DFT results

scalar-relativistic MP2 run on isolated neutral Na–Pd diatomic system, head-on approach along the lowest potential curve found, at the stated c.m. energy (remark: not checked against measurements; less sure, as one determinant describes the pair poorly) finished: distance of closest approach at 300 eV = 0.721 Å
transition-state theory on r2SCAN+rVV10 run on amorphous WO3 with 4.1 OH per nm² (a model of tungsten's native oxide), HfCl4 adsorbed on a full inhibitor layer of bis(dimethylamino)dimethylsilane (bound by SiMe2(NMe2)2 + 2 H* → SiC4H13N* + C2H7N; 2.0 per nm²), less one molecule per cell,, 1.46 nm² cell, gas at 10 Pa (remark: not checked against measurements; one patch of a glass that a learned potential made; with estimated vibrations) finished: log10 of the equilibrium fractional coverage by the intact molecule at 250 °C, ignoring reactions = 0.0